We ran r²SCAN with semicore states on a Ga atom (bonded to 4 O at 1.82 to 1.89 Å) in amorphous InGaZnO4 with a low mass density of 4.75 g cm⁻³ (defect-free, melt-quenched sample 7) (remark: such values missed their lab check; a learned potential made the glass; the sign means little, as η is near 1) and found that its nuclear quadrupole coupling constant C_Q of ⁷¹Ga is 14.2 MHz.